Simulation summary

## amorphous InGaZnO4 of low density (5.24 g/cm³), In atom (bonded to 5 O at 2.10 to 2.14 Å), defect-free, quenched sample 7
DFT (r2SCAN) results
remark: such values missed their lab check, which had only other elements; a learned potential made the glass
quadrupole coupling C_Q of ¹¹⁵In: 177 MHz
field-gradient asymmetry η: 0.61